Calculated properties

MACE-MPA-0 (machine-learned potential) run on Fe₄Co₅ (No. 139) finished: lowest zone-center optical phonon frequency (negative if imaginary) = 95.76 cm-1
PBEsol run on Mn₂FeSi (No. 216) (remark: doubtful) finished: lowest zone-center optical phonon frequency (negative if imaginary) = 265.7 cm-1
PBEsol run on Mg₆Co₂Ag (No. 164) finished: lowest zone-center optical phonon frequency (negative if imaginary) = 64.41 cm-1
PBEsol run on Cs₄HClBr₂ (No. 10) finished: lowest zone-center optical phonon frequency (negative if imaginary) = 26.15 cm-1, mean high-frequency relative permittivity = 2.720, directionally averaged long-wavelength refractive index = 1.649
PBEsol run on PbLaFeSnO6 (Pc) (remark: not the ground state) finished: lowest zone-center optical phonon frequency (negative if imaginary) = 48.38 cm-1
PET-MAD-S 1.6 (machine-learned potential) run on Cd₄Hg₃S₆Se (No. 160) finished: lowest zone-center optical phonon frequency (negative if imaginary) = 14.91 cm-1
rVV10 run on C₂₀H₂₀AsF₆O₄S₁₂ (No. 2), at p = 3 GPa finished: lowest zone-center optical phonon frequency (negative if imaginary) = 45.27 cm-1
HSE06 run on MgSn2As2 (R-3m) finished: lowest zone-center optical phonon frequency (negative if imaginary) = 65.32 cm-1
PBEsol run on MoPO₅ (No. 15) finished: lowest zone-center optical phonon frequency (negative if imaginary) = 68.06 cm-1
EAM (force field) run on TaPt3 (Fm-3m) finished: lowest zone-center optical phonon frequency (negative if imaginary) = 98.88 cm-1
PET-OMat-S+D3(BJ) (machine-learned potential) run on CH₆BF₄N₃ (No. 160), at p = 3 GPa finished: lowest zone-center optical phonon frequency (negative if imaginary) = 37.43 cm-1
PET-OMat-S (machine-learned potential) run on Ca₄AuCu₃ (No. 25) finished: lowest zone-center optical phonon frequency (negative if imaginary) = 51.14 cm-1